First-principles data

CH3CH(CH3)CHC(CH3)CH3(ads) → CH3C(CH3)CHC(CH3)CH3(ads) + H(ads) on the Ru(10-15) surface; RPBE//rev-vdW-DF2 (remark: not checked against measurements); ΔE_rxn (species adsorbed separately): -0.48 eV
the reaction CHCHO* → C2H2* + O* on Mo(321); r2SCAN+rVV10//rev-vdW-DF2 (remark: not checked against measurements); ΔE_rxn (species adsorbed separately): -2.00 eV